Ga2AsSb in I-42d, (110) facet, 4.2-Å-thick slab by HSE06 -> theoretical smallest direct gap 2.150 eV [experimental value: bulk GaAs0.5Sb0.5 (alloy, F-43m): band gap = 0.81 eV]
GeI2 in P-3m1, two-dimensional structure, layer count 2 by HSE12s -> theoretical smallest direct gap 2.885 eV
fergusonite LuNbO4 in C2/c by r2SCAN+D3(BJ) -> theoretical smallest direct gap 4.278 eV
Rb2Ni3S4 in Fmmm, (110) facet, 5.0-Å-thick slab by HISS -> theoretical smallest direct gap 1.177 eV
TlInF3 in C2/m, (010) facet, 8.7-Å-thick slab by HSE06 -> theoretical smallest direct gap 3.162 eV
InGa2AlSe6 in C2/c, (001) facet, 9.8-Å-thick slab by r²SCAN -> theoretical smallest direct gap 1.572 eV
CsYHgSe3 in Cmcm, (110) facet, 4.1-Å-thick slab by PBEsol -> theoretical smallest direct gap 1.960 eV [experimental value: bulk CsYHgSe3 (orthorhombic, Cmcm): band gap = 2.54 eV (single crystal, (001) face, measured on (001) crystal face)]
HfO2 in C2/m by HSE06 -> theoretical smallest direct gap 6.628 eV [experimental value: HfO2 (phase not stated): smallest direct gap = 5.9 eV]
In2Al3P5 in C2, (100) facet, 13.3-Å-thick slab by HSEsol -> theoretical smallest direct gap 1.853 eV
MgLuAlO4 in R3m, (11-20) facet, 6.7-Å-thick slab by HSE06 -> theoretical smallest direct gap 4.899 eV
ScSeS in C2/m, (001) facet, 20.2-Å-thick slab by WC -> theoretical smallest direct gap 0.955 eV
Cs2SCl4Br2 in I4/mmm, (101) facet, 11.9-Å-thick slab by HSE06 -> theoretical smallest direct gap 2.937 eV
SrCa5S6 in C2/m, (010) facet, 6.0-Å-thick slab by vdW-DF3-opt1 -> theoretical smallest direct gap 1.266 eV
CsScCdCl6 in P312 by LDA -> theoretical smallest direct gap 3.436 eV
KSnH in P2_1/m by sX-LDA -> theoretical smallest direct gap 0.521 eV, hole mass (harmonic mean over directions) 0.377 m_e
Ba2SeTe in P4/mmm by HISS+SOC -> theoretical smallest direct gap 2.447 eV
ZrSnSe4 in Imm2, two-dimensional structure, 1 monolayer by HSE06 -> theoretical smallest direct gap 1.709 eV
Sr3PbTe4 in P4/mmm, (110) surface, 13.1 Å film by vdW-DF2 -> theoretical smallest direct gap 1.716 eV
SrCuInS3 in P2_1/m, (010) facet, 7.8-Å-thick slab by PBEsol -> theoretical smallest direct gap 1.538 eV
PH4I in P4/nmm, sheet, 1 layer by HSE06+D3 -> theoretical smallest direct gap 4.875 eV
Hg3S2Se in Cc, (010) facet, 6.3-Å-thick slab by rMS-RPBEl -> theoretical smallest direct gap 1.000 eV
Mg3ZnO4 in Cm, (010) surface, 8.2 Å film by HISS -> theoretical smallest direct gap 5.000 eV
CdHg2STe2 in Imm2, (100) surface, 6.7 Å film by r²SCAN -> theoretical smallest direct gap 0.809 eV
Pb4S3Se in P21/m, (010) surface, 10.5 Å film by HSE06 -> theoretical smallest direct gap 1.501 eV
Nb2W2O11 in R-3m, two-dimensional structure, 1 monolayer by HSEsol -> theoretical smallest direct gap 3.778 eV
Rb2CdZn2S4 in C2/m by LDA -> theoretical smallest direct gap 1.666 eV
RbKCl2 in Fm-3m, (110) facet, 5.4-Å-thick slab by r²SCAN -> theoretical smallest direct gap 5.013 eV
ScCuOS in P4/nmm, (100) facet, 7.2-Å-thick slab by HISS (remark: doubtful: the cells may differ in a second way, such as a distortion that only some of them made, so their differences needn't come from the stated change) -> theoretical smallest direct gap 2.987 eV
SrCa2Te3 in Immm, (001) facet, 20.4-Å-thick slab by PBEsol -> theoretical smallest direct gap 1.172 eV
KZrSe2F in P21/m, (010) surface, 5.7 Å film by HSE06 -> theoretical smallest direct gap 1.579 eV
Li4SSe in P4/mmm, (101) facet, 10.0-Å-thick slab by HSE06 -> theoretical smallest direct gap 4.132 eV
beta-Na2ThF6, (10-10) facet, 10.4-Å-thick slab by OFR2 -> theoretical smallest direct gap 6.659 eV